Computed values

When B-site Pd in zinc-blende BP (chemical potentials referenced to the elemental phases) is calculated with rev-vdW-DF2 with HSE06 band edges (remark: not checked against measurements), the defect formation energy at mid-gap is 3.83 eV and the energetically most favorable charge state, Fermi level halfway between VBM and CBM is 0.00 e. We ran harmonic transition-state theory on r2SCAN+rVV10//rev-vdW-DF2 on CpZrCl3(ads) + AlCl2(ads) → CpZrCl2(ads) + AlCl3(ads) on Al-terminated D0_23 ZrAl3(110) (remark: the same calculation in rev-vdW-DF2 missed its lab check on barriers; no saddle was found on the path) and found that its log10 of the forward rate coefficient in s⁻¹ per surface site at 200 °C, for unit coverages of the reactants is 11.9, its log10 of the forward rate coefficient in s⁻¹ per surface site at 300 °C, for unit coverages of the reactants is 12.1, its log10 of the forward rate coefficient in s⁻¹ per surface site at 400 °C, for unit coverages of the reactants is 12.3 and its log10(k_rev/s⁻¹) at 300 °C, per site at unit coverages is 7.5. When Al-site Ti in luzonite-type Ga0.75Al0.25As (chemically ordered alloy, elemental reservoirs (Δμ_i = 0 for all species)) is calculated with DFT-HSE06 (remark: a hybrid suits this metal reservoir poorly; not checked against measurements), the defect formation energy at mid-gap is 0.65 eV, the energetically most favorable charge state, Fermi level halfway between VBM and CBM is 0.00 e, the defect formation energy at the valence band maximum (q = +1) is 0.24 eV, the defect formation energy at the valence band maximum (q = 0) is 0.65 eV and the defect formation energy at the valence band maximum (q = -1) is 1.94 eV. When K-substituted m-phase ZrO2 (P21/c) with a K cation fraction of 6.25% and a compensating O-vacancy fraction of 4.69% (0 GPa, Zr30K2O61 quasirandom supercell, single configuration) is calculated with HSE06 on r2SCAN+rVV10 geometries (remark: not checked against measurements), the calculated electronic band gap (counting any defect levels) is 4.93 eV. We ran PBEsol on HSE06 geometries on Zr-site Os in monoclinic ZrO2 (space group P2_1/c) (charge +1, spin 3/2, about C1 symmetry, nucleus: O with 1 Os at 1.94 Å and 2 Zr at 2.23 to 2.25 Å, 1.94 Å from the atom with the most spin) and found that its isotropic part of the ¹⁷O hyperfine tensor is -1.36 MHz, its ¹⁷O dipolar hyperfine coupling T (A∥ = a_iso + 2T) is 5.15 MHz, its electric quadrupole interaction constant eQV_zz/h of O-17 is -4.29 MHz and its spin density integrated over the atom's Voronoi cell is 0.208 electrons. When the gas-phase dissociation Mg(OH)(dmap)⁻ → Mg(OH) + dmap⁻ (dmap: 1-dimethylamino-2-propoxo) is calculated with ωB97M-V//ωB97X-D3(BJ) (remark: not checked against measurements; the ion is at best metastable; a dipole-bound anion wouldn't show in this basis), the energy change on dissociation at 0 K is 2.87 eV. We ran binary-encounter-Bethe (BEB) theory on G0W0 levels//ωB97X-D3(BJ) on gaseous GaMe2(OMe) (name: methoxodimethylgallium) (remark: not checked against measurements) and found that its electron ionization (EI) cross-section peak energy is 78 eV. When the ligand transfer O* + Htfac → O-H* + tfac* (tfac = trifluoroacetylacetonate), which hands tfac to a top Sn atom (originally bonded to 5 O) on adsorbate-free rutile-type SnO2(110) (1.29 nm² surface cell) is calculated with rev-vdW-DF2//r2SCAN+rVV10 (remark: not checked against measurements; sensitive to the slab's thickness), the adsorption energy E_ads prior to reaction, with negative values for exothermic adsorption is -1.46 eV and the reaction energy from the separated reactants to the product is -2.49 eV.